First-principles data

r2SCAN run on V4CrRu3 (space group Pmmm) finished: volume-normalized absorption cross section of a small nanosphere in water (400–700 nm) = 6.7 μm²/μm³, volume-normalized absorption cross section of a small nanosphere in water (700–1350 nm) = 3.9 μm²/μm³
r2SCAN run on ordered Cu₃Sn₀.₅Ge₀.₅ (space group Pmm2) finished: NN Cu–Cu separation = 2.56 Å, nearest-neighbour Cu–Ge distance = 2.59 Å, nearest-neighbour Cu–Sn distance = 2.67 Å
r²SCAN+rVV10 run on Rb2SnIBr5 (space group I4mm) finished: Rb 4p orbital occupancy per atom = 6.0, occupied Rb 4p band center relative to the valence band maximum = -9.72 eV, Sn 5s orbital occupancy per atom = 1.2, occupied Sn 5s band center relative to the valence band maximum = -7.60 eV, Sn 5p orbital occupancy per atom = 2.0, I 5p orbital occupancy per atom = 5.3
r2SCAN run on TaFe5Al4 (space group P4/mmm) finished: tantalum electric field gradient (V_zz) = -9.47 ×10²¹ V/m², Ta quadrupolar asymmetry parameter η_Q = 0.48, magnitude of C_Q(Ta) = 726 MHz, highest pure quadrupole resonance frequency of tantalum = 152 MHz
r2SCAN run on LiNi₂P₂ (space group I4/mmm) finished: DOS at E_F = 0.48 per eV per atom
r2SCAN run on CsLaMo₂O₈ (space group P-3m1) finished: V/N = 22.8 Å3/atom
r2SCAN run on MgRuCuZn (space group Pmmm) (remark: metallic, and in good metals electrons carry most of the heat) finished: B/G = 1.95, speed of sound (longitudinal) = 5.48 km/s, transverse sound velocity = 3.02 km/s, mean sound velocity v_m = 3.37 km/s, Debye temperature θ_D = 419 K, amorphous limit of the lattice thermal conductivity = 1.1 W/(m K)
HSE06 run on C₇H₁₃ClN₂O (space group P-1) finished: theoretical minimum direct band gap = 4.37 eV, theoretical E_g (with SOC) = 4.20 eV